{"formula": "Co2(SO4)3", "sg": "Pbcn", "xc": "r2SCAN+U shifted to the HSE06 gap", "index of refraction along a at a wavelength of 589 nm": 2.04, "refractive index at 589 nm for light polarized along b": 2.32, "n (E ∥ c, λ = 589 nm)": 2.17}
{"formula": "Ca3Nb4O12F2", "sg": "R-3m, rhombohedral", "xc": "r2SCAN shifted to the HSE06 gap", "refractive index perpendicular to the c axis at 589 nm": 2.18, "n (E ∥ c, λ = 589 nm)": 2.09}
{"formula": "Sr2CeCu2S5", "sg": "C2/m", "xc": "r2SCAN shifted to the HSE06 gap", "index of refraction along a at a wavelength of 589 nm": 2.67, "refractive index at 589 nm for light polarized along b": 3.17, "refractive index n for 589 nm light polarised normal to (001)": 3.34}
{"formula": "CsTa3O6(SeO3)2", "sg": "P-3m1", "xc": "r2SCAN shifted to the HSE06 gap", "refractive index perpendicular to the c axis at 589 nm": 2.05, "n (E ∥ c, λ = 589 nm)": 1.86}
{"formula": "La2WO6", "sg": "P2/c, monoclinic", "xc": "r2SCAN shifted to the HSE06 gap", "refractive index at 589 nm for light polarized along b": 2.13, "principal refractive index at 589 nm (44° from a)": 2.13, "refractive index (589 nm, 31° from c)": 2.22}
{"formula": "AcNbVO6", "sg": "C2", "xc": "r2SCAN+U shifted to the HSE06 gap", "refractive index (589 nm, 26° from c)": 2.04, "refractive index at 589 nm for light polarized along b": 2.13, "principal refractive index at 589 nm (27° from a)": 2.23}
{"formula": "AgCuP2O6", "sg": "C2/c, monoclinic", "xc": "r2SCAN shifted to the HSE06 gap", "n (E ∥ c, λ = 589 nm)": 1.74, "refractive index n at 589 nm for polarisation normal to (100)": 1.76, "refractive index at 589 nm for light polarized along b": 1.76}
{"formula": "C10H8I2N2O2Pb", "sg": "C2/c, monoclinic", "xc": "r2SCAN+rVV10 shifted to the HSE06 gap", "refractive index (589 nm, 28° from c)": 2.00, "refractive index at 589 nm for light polarized along b": 2.11, "principal refractive index at 589 nm (53° from a)": 2.27}